When Ag2BaF8Ga [P-1, no. 2] is calculated with r2SCAN meta-GGA, the conduction-band effective mass at 12° from the normal to the (001) plane is 13 mₑ and the m_e* (20° from [110]) is 24 mₑ. When cuprous chromite [C2/m, no. 12] is calculated with r²SCAN+U, the m_e* (9° from [10−1]) is 0.72 mₑ, the effective electron mass m*_e (∥ [101]) is 1.0 mₑ and the effective mass of electrons along the crystallographic b axis is 1.4 mₑ. When C16H36Ag2N4O5 [C2, no. 5] is calculated with r²SCAN+rVV10, the effective mass of electrons along the crystallographic b axis is 1.3 mₑ, the effective mass of electrons along the ab-plane normal is 1.4 mₑ and the m_e* along a is 12 mₑ. When Cl2CrO2 [P21, no. 4] is calculated with r²SCAN+rVV10, the electron m* (∥ c) is 4.8 mₑ, the effective mass of electrons along the crystallographic b axis is 8.0 mₑ and the m_e* (⊥ bc) is 46 mₑ.